| compound | system | functional | remark | result |
|---|---|---|---|---|
| clean W(110) | tricarbonyl(cycloheptatriene)molybdenum adsorbed on a full inhibitor layer of trimethoxy(propyl)silane (bound by Si(nPr)(OMe)3 → SiC5H13O2* + CH2O* + ½ H2; 2.0 per nm²), 1.48 nm² cell, gas at 10 Pa | transition-state theory on r²SCAN+rVV10 | not checked against measurements; with estimated vibrations | log10 of the equilibrium fractional coverage by the intact molecule, ignoring reactions (250 °C) -6.4 |
| clean Ru(0001) | bis(cyclopentadienyl)ruthenium adsorbed on a full inhibitor layer of bis(dimethylamino)dimethylsilane (bound by SiMe2(NMe2)2 → SiC6H17N2* + ½ H2; 1.9 per nm²), 1.57 nm² cell, gas at 10 Pa | transition-state theory on rev-vdW-DF2//r²SCAN+rVV10 | not checked against measurements; with estimated vibrations | log10 of the equilibrium fractional coverage by the intact molecule, ignoring reactions (250 °C) -6.8 |
| clean Cu(111) | dichlorobis(cyclopentadienyl)hafnium adsorbed on a full inhibitor layer of butanethiol (bound by BuSH → C4H9S* + ½ H2; 6.1 per nm²), less one molecule per cell,, 1.48 nm² cell, gas at 10 Pa | transition-state theory on optB88-vdW//r²SCAN+rVV10 | not checked against measurements; with estimated vibrations | log10 of the equilibrium fractional coverage by the intact molecule, ignoring reactions (250 °C) -6.6 |
| amorphous Ta2O5 with 4.7 OH per nm² | HfCl4 adsorbed on a full inhibitor layer of ethanol (bound by EtOH + OH* → C2H5O* + H2O; 4.7 per nm²), 1.27 nm² cell, gas at 10 Pa | transition-state theory on optB88-vdW//r²SCAN+rVV10 | not checked against measurements; one patch of a glass that a learned potential made; the slab has a lower form; with estimated vibrations | log10 of the equilibrium fractional coverage by the intact molecule, ignoring reactions (250 °C) -7.9 |
| amorphous Si3N4 with 4.3 NH2 and 4.3 NH per nm² | 1,3-diisopropylimidazol-2-ylidene adsorbed, 2.33 nm² cell, gas at 10 Pa | transition-state theory on rev-vdW-DF2//r²SCAN+rVV10 | not checked against measurements; one patch of a glass that a learned potential made; the slab has a lower form | log10 of the equilibrium fractional coverage by the intact molecule, ignoring reactions (250 °C) -4.4 |
| pristine (100) surface of TiN | Si2Cl6 adsorbed, 1.16 nm² cell, gas at 10 Pa | transition-state theory on r²SCAN+rVV10 | not checked against measurements; the adsorbed molecule has a nearly broken bond | log10 of the equilibrium fractional coverage by the intact molecule, ignoring reactions (250 °C) 0.0 |
| amorphous SiO2 film surface with an areal OH density of 4.1/nm² | tricarbonyl(trimethylenemethane)ruthenium adsorbed on a full inhibitor layer of butyltrihydroxysilane (bound by Si(nBu)(OH)3 + H* → SiC4H11O2* + H2O; 2.8 per nm²), less one molecule per cell,, 1.45 nm² cell, gas at 10 Pa | transition-state theory on r²SCAN+rVV10 | not checked against measurements; one patch of a glass that a learned potential made; the slab has a lower form; with estimated vibrations | log10 of the equilibrium fractional coverage by the intact molecule, ignoring reactions (250 °C) -8.1 |
| amorphous Al2O3 with 7.2 OH per nm² | Mo(CO)6 adsorbed on a full inhibitor layer of hexanethiol (bound by HexSH + OH* → C6H13S* + H2O; 4.5 per nm²), 1.11 nm² cell, gas at 10 Pa | transition-state theory on optB88-vdW//r²SCAN+rVV10 | not checked against measurements; one patch of a glass that a learned potential made; the slab has a lower form; with estimated vibrations | log10 of the equilibrium fractional coverage by the intact molecule, ignoring reactions (250 °C) -7.3 |
| hydroxylated monoclinic ZrO2(-111), with 4.5 bridging OH per nm² | H2 adsorbed on a full inhibitor layer of acetic acid (bound by AcOH + OH* → C2H3O2* + H2O; 4.5 per nm²), 1.33 nm² cell, gas at 10 Pa | transition-state theory on rev-vdW-DF2//r²SCAN+rVV10 | r2SCAN+rVV10 missed its lab check on layers' densities and losses | log10 of the equilibrium fractional coverage by the intact molecule, ignoring reactions (250 °C) -7.9 |
| amorphous HfO2 with 6.7 OH per nm² | tetrakis(ethylmethylamido)hafnium adsorbed on a full inhibitor layer of (dimethylamino)trimethylsilane (bound by SiMe3(NMe2) + H* → SiC3H9* + C2H7N; 2.5 per nm²), 1.19 nm² cell, gas at 10 Pa | transition-state theory on r²SCAN+rVV10 | not checked against measurements; one patch of a glass that a learned potential made; with estimated vibrations | log10 of the equilibrium fractional coverage by the intact molecule, ignoring reactions (250 °C) -8.1 |
| Cu2O(100) with bridging OH at an areal density of 5.6/nm², standing in for copper's native oxide | (cyclopentadienyl)trimethoxohafnium adsorbed, 1.43 nm² cell, gas at 10 Pa | transition-state theory on rev-vdW-DF2//r²SCAN+rVV10 | not checked against measurements | log10 of the equilibrium fractional coverage by the intact molecule, ignoring reactions (250 °C) -9.5 |
| amorphous InGaZnO4 film surface with an areal OH density of 6.9/nm² | MoO2Cl2 adsorbed on a full inhibitor layer of (dimethylamino)trimethylsilane (bound by SiMe3(NMe2) + H* → SiC3H9* + C2H7N; 3.4 per nm²), less one molecule per cell,, 1.16 nm² cell, gas at 10 Pa | transition-state theory on HSE06-D3(BJ)//r²SCAN+rVV10 | not checked against measurements; one patch of a glass that a learned potential made; the slab has a lower form; with estimated vibrations | log10 of the equilibrium fractional coverage by the intact molecule, ignoring reactions (400 °C) -2.2 |
| bare Mo(110) | tetrakis(dimethylamido)hafnium adsorbed on a full inhibitor layer of 3-hexyne (bound by hexyne → C6H9* + ½ H2; 3.3 per nm²), less one molecule per cell,, 1.54 nm² cell, gas at 10 Pa | transition-state theory on optB88-vdW//r²SCAN+rVV10 | not checked against measurements; with estimated vibrations | log10 of the equilibrium fractional coverage by the intact molecule, ignoring reactions (250 °C) -6.1 |
| disordered RuO2 adlayer on Ru(0001) with surface OH coverage of 3.8 per nm² (model of native RuOx on Ru) | HfCl4 adsorbed on a full inhibitor layer of aniline (bound by aniline + OH* → C6H6N* + H2O; 3.8 per nm²), 1.57 nm² cell, gas at 10 Pa | transition-state theory on r²SCAN+rVV10 | not checked against measurements; one patch of a glass that a learned potential made; with estimated vibrations | log10 of the equilibrium fractional coverage by the intact molecule, ignoring reactions (250 °C) -10.4 |